compound; system; method; remark; result
half-monolayer (2×1) phase of O in triply coordinated sites on Mo(110); O atom (bonded to Mo, and to 3 Mo of the surface) of intact adsorbed MoO2Cl2, coverage 0.89 × 10¹⁴ cm⁻²; RPBE ΔSCF on r²SCAN+rVV10 geometries; "its lab check passed, but had no case like this; partly dissociated, with a bond stretched by over 18%"; binding energy of the O 1s photoemission line (zero at the Fermi level, calibrated using one measured line) 530.77 eV
amorphous multicomponent oxide with In, Ga and Zn cations in a mole ratio of 2:1:1; "In atom (bonded to 5 O; 2.59 Å from the defect) at interstitial H (charge +1; as a hydroxyl; nearest metals Ga at 2.5 Å, In at 2.6 Å, In at 2.6 Å, Zn at 2.8 Å and In at 2.9 Å)"; DFT-r2SCAN; "not checked against measurements; a learned potential made the glass; without the cell's charged background, about 0.2 eV higher per unit of positive charge; with the core hole its sign may differ"; "initial-state In 1s core-level shift (CLS) from the mean In binding energy in the defect-free film 0.37 eV; initial-state In 1s core-level shift (CLS) from the same atom's binding energy in the pristine structure -0.07 eV"
pristine W(110); ordered monolayer of the thiol C2H6S (R-SH → RS* + ½ H2, R = ethyl), Γ = 3.54 molecules nm⁻², 1/cell; optB88-vdW on rev-vdW-DF2 geometries; not checked against measurements; average reaction energy per adsorbate (uncoated surface and gas as reference, negative = favourable) -2.53 eV
Li–Zn pair (neutral atoms, isolated); pair energy minus the sum of the isolated-atom energies, lowest state found; scalar-relativistic MP2; not checked against measurements; "interatomic potential at 2.2 Å 0.437 eV; interatomic potential at 2.4 Å 0.187 eV; interatomic potential at 2.6 Å 0.066 eV"
monoclinic hafnium oxide; Cu substituting for Hf (Cu_Hf), charge -2, spin 1/2, about C1 symmetry, nucleus: Cu with 4 O at 1.91 to 2.11 Å, part of the defect and with the most spin; r²SCAN on HSE06 geometries; "transition-metal guests' couplings missed their lab check; the orbital term is left out, and may be large"; anisotropic part (A∥ − A_iso)/2 of the ⁶³Cu hyperfine interaction -256 MHz
[MoO2(C4H5O6)(OH)(H2O)] species in an aqueous medium; "distorted octahedral, singlet, ligand bound by 1 alcohol OH and 1 carboxyl O, protonated at alcohol O, carboxyl O and coordinated alcohol O; ligand, in any protonation state: L-tartrate"; ωB97M-V/SMD//B3LYP-D4 with no outer waters; -; "intrinsic atomic orbital (IAO) charge of the Mo atom 1.88 e; intrinsic atomic orbital charge on the L-tartrate ligand -0.42 e; IAO charge on the hydroxide ligand -0.37 e; net charge of the inner-sphere water molecule in the intrinsic atomic orbital basis 0.07 e; average IAO charge per oxo ligand -0.58 e; IAO charge on the most positive H 0.443 e"
InGaZnO4 in the amorphous state; "O atom (bonded to 2 Ga and 2 Zn; to 1 In, 2 Ga and 2 Zn without the defect; 2.69 Å from the defect) at an O vacancy holding one H (charge -1; as H on metal; the missing O was bonded to 1 In and 3 Ga; nearest metals Ga at 2.0 Å, Ga at 2.2 Å, Ga at 2.5 Å, In at 2.5 Å and In at 2.9 Å)"; HSE06 on r²SCAN geometries; "such values missed their lab check; a learned potential made the glass; metals trap two of the electrons, and in HSE06 such forms are almost never as stable as charge +1"; C_Q (e²qQ/h) of ¹⁷O -2.30 MHz
epitaxial Al strained to the in-plane lattice of Mo(110); 1-ML overlayer; r²SCAN+rVV10; -; "E_vac − E_F 4.55 eV; nearest-neighbor distance from the first layer to substrate Mo 2.72 Å; net atomic charge from Bader analysis, per first-layer atom 0.29 e; absolute Hirshfeld spin moment per atom of the top layer 0.00 Bohr magnetons"
the reaction SiH3OC(CF3)(CHC(CF3)(O))* → SiH2OC(CF3)(CHC(CF3)(O))* + H* on Ir(211); -; RPBE//rev-vdW-DF2; "it probably has a faster way to split; the saddle is mainly another motion than the bond's breaking"; "activation barrier relative to the adsorbed reactant 0.01 eV; transition-state energy relative to the gas-phase reactant -0.75 eV"
SiO2 on (001) silicon (model 2); "Si atom (bonded to 1 H at 1.49 Å, 1 O at 1.63 Å and 2 Si at 2.29 to 2.31 Å; bonded to the added H; 2.3 Å into the Si from the interface) at an O vacancy with added H (charge -1; 1.1 Å into the Si from the interface) in a stack"; PBEsol ΔSCF on HSE06 geometries; "atoms' shifts narrowly missed their lab check; one small model of the interface; the passivant doesn't stay bonded at the defect; the frozen core made Si's shifts 12% too large in test molecules"; "Si 2p core-level shift relative to the same atom in the defect-free structure -0.71 eV; Si 2p core-level shift in the initial-state approximation, with respect to the same atom in the absence of the defect -1.02 eV; Si 2p ΔBE, final-state part (with defect minus without, same atom) 0.31 eV"
*ZnCl2 → *ZnCl + *Cl on Rh(111) predosed with zinc to 11.9 atoms nm⁻²; slab area 1.01 × 10⁻¹⁴ cm² per cell; rev-vdW-DF2; "this method missed its lab check on clean surfaces' barriers; the surface itself rearranges"; transition-state energy relative to the gas-phase reactant -2.88 eV
first TS on the Si–O cleavage pathway for attack of HF together with H3O⁺ on the SiO2 model cluster Si(OSiH3)(OH)2-OH in water; "3 further explicit waters, etchant at 1 mol/L, its parts already together, associative path; at this point: Si-F forms and 3 H transfers"; B3LYP-D4/C-PCM; -; "silicon–oxygen separation along the bond to the leaving group 1.702 Å; magnitude of the imaginary wavenumber 184 cm^-1; length of the forming Si–F bond 2.209 Å; attack angle relative to the bond to the leaving group 174 °"